First-principles data

crystal & case & method & remark & lower limit of log_10[R_uptake(Cu(111))/R_uptake(SiOCH)] at 150 °C & lower limit of log_10[R_uptake(Cu(111))/R_uptake(SiOCH)] at 250 °C & lower limit of log_10[R_uptake(Cu(111))/R_uptake(SiOCH)] at 350 °C & upper limit of log10 of the uptake rate on Cu(111) over that on SiOCH at 150 °C & upper limit of log10 of the uptake rate on Cu(111) over that on SiOCH at 250 °C & upper limit of log10 of the uptake rate on Cu(111) over that on SiOCH at 350 °C \\
\hline
uncovered Cu(111) compared with a SiOCH surrogate, methylated amorphous SiO2 carrying 2.8 Si-bound CH3 and 1.4 OH per nm² & initial uptake of HfCl4 after the inhibitor (dimethylamino)trimethylsilane (100 Pa; a layer with a one-molecule gap in each cell wherever it stays, which leaves SiOCH with none), precursor at 10 Pa & transition-state theory on r²SCAN+rVV10 (no better than guessing on published processes) & this method missed its lab check on sticking probabilities; first steps on ideal surfaces, not a film's selectivity; one patch of a glass that a learned potential made; the limits are for a further step that takes 1 s or no time; the slab may have a lower form; this approach missed its lab check on selectivity & -2.3 & -4.2 & -5.4 & 0.7 & 1.4 & 1.8 \\